With HSE06 hybrid DFT, we obtain for polar orthorhombic (Pca21) HfO2 with Mg on 3.12% of the cation sites and Mo on 3.12% of the cation sites (at zero stress, single quasirandom Hf30MgMoO64 supercell without domain walls, tensor axes: 1 long axis, 3 along P (P = 0 in fluorite)) (remark: not checked against measurements) a piezoelectric constant d33 of -2.0 pm/V, a piezoelectric constant d31 of -8.5 pm/V, a piezoelectric constant d32 of -1.5 pm/V, a piezoelectric constant d15 of -5.7 pm/V, a piezoelectric constant d24 of 5.7 pm/V and a piezoelectric constant d33,f of a clamped film (along c) of -4.11 pm/V.
With r2SCAN meta-GGA, we obtain for cation-substituted wurtzite AlN with 25 Mg and 25 Hf atoms per 100 cation sites and the dopants filling whole columns normal to the basal plane (fully relaxed Al24Mg12Hf12N48 supercell, single-domain) (remark: the same calculation in r2SCAN+rVV10 missed its lab check) a piezoelectric constant d33 of 24.9 pm/V, a piezoelectric constant d31 of -8.6 pm/V, a piezoelectric constant d15 of -1.8 pm/V and a piezoelectric constant d33,f of a clamped film (along c) of 14.71 pm/V.
Calculations on polar orthorhombic (Pca21) Hf0.5Zr0.5O2 with Ba on 6.25% of the cation sites and Nb on 12.5% of the cation sites (at zero stress, single quasirandom Hf13Zr13Nb4Ba2O64 supercell without domain walls, tensor axes: 1 long axis, 3 along P (P = 0 in fluorite)) with DFT-LDA (remark: not checked against measurements) yield a piezoelectric constant d33 of -2.2 pm/V, a piezoelectric constant d31 of -2.4 pm/V, a piezoelectric constant d32 of -4.0 pm/V, a piezoelectric constant d15 of -2.6 pm/V, a piezoelectric constant d24 of 8.2 pm/V and a piezoelectric constant d33,f of a clamped film (along c) of -4.53 pm/V.
With r2SCAN meta-GGA, we obtain for polar Pca2₁ ZrO2 with cation-site Al and anion-site H fractions of 6.25% and 3.12% respectively (at zero stress, single quasirandom Zr30Al2O62H2 supercell without domain walls, tensor axes: 1 long axis, 3 along P (P = 0 in fluorite)) (remark: not checked against measurements) a piezoelectric constant d33 of -3.1 pm/V, a piezoelectric constant d31 of -3.7 pm/V, a piezoelectric constant d32 of -2.6 pm/V, a piezoelectric constant d15 of -4.2 pm/V, a piezoelectric constant d24 of 9.1 pm/V and a piezoelectric constant d33,f of a clamped film (along c) of -4.95 pm/V.
Calculations on wurtzite GaN with Be on 16.7% of the cation sites and Ge on 16.7% of the cation sites (stress-free, one quasi-random Ga32Be8Ge8N48 cell, single domain) with HSE06 hybrid DFT (remark: the same calculation in r2SCAN+rVV10 missed its lab check) yield a piezoelectric constant d33 of 1.9 pm/V, a piezoelectric constant d31 of -0.9 pm/V, a piezoelectric constant d15 of -1.8 pm/V and a piezoelectric constant d33,f of a clamped film (along c) of 1.49 pm/V.
Calculations on polar orthorhombic (Pca21) Hf0.5Zr0.5O2 with Sc on 12.5% of the cation sites and Mo on 6.25% of the cation sites (stress-free, one quasi-random Hf13Zr13Sc4Mo2O64 cell, single domain, axis 1 the long one and 3 along the polarization as counted from fluorite) with r2SCAN meta-GGA (remark: not checked against measurements) yield a piezoelectric constant d33 of -2.6 pm/V, a piezoelectric constant d31 of -8.7 pm/V, a piezoelectric constant d32 of -2.4 pm/V, a piezoelectric constant d15 of -7.6 pm/V, a piezoelectric constant d24 of 7.0 pm/V and a piezoelectric constant d33,f of a clamped film (along c) of -5.01 pm/V.
With r2SCAN meta-GGA, we obtain for polar orthorhombic (Pca21) HfO2 with Ga on 9.38% of the cation sites and V on 9.38% of the cation sites (at zero stress, single quasirandom Hf26Ga3V3O64 supercell without domain walls, tensor axes: 1 long axis, 3 along P (P = 0 in fluorite)) (remark: not checked against measurements; uncertain, as one strain is very soft; functionals disagree widely) a piezoelectric constant d33 of -23.2 pm/V.
With r2SCAN meta-GGA, we obtain for polar orthorhombic (Pca21) ZrO2 with Al on 6.25% of the cation sites and Cl on 3.12% of the anion sites (stress-free, one quasi-random Zr30Al2O62Cl2 cell, single domain, axis 1 the long one and 3 along the polarization as counted from fluorite) (remark: not checked against measurements; uncertain, as one strain is very soft) a piezoelectric constant d33 of -2.5 pm/V, a piezoelectric constant d31 of -10.0 pm/V, a piezoelectric constant d32 of -3.1 pm/V, a piezoelectric constant d15 of -10.2 pm/V and a piezoelectric constant d24 of 6.1 pm/V.